crystal	symmetry	functional	result
Ca₂P₂O₇	C2/m	r2SCAN meta-GGA	mean Bader basin volume (Ca) 12.3 Å³; mean Bader basin volume (P) 2.8 Å³; mean Bader basin volume (O) 16.2 Å³
Hf3ZrNb8	R3m	r2SCAN meta-GGA	mean Bader basin volume (Hf) 17.7 Å³; mean Bader basin volume (Zr) 17.0 Å³; mean Bader basin volume (Nb) 21.1 Å³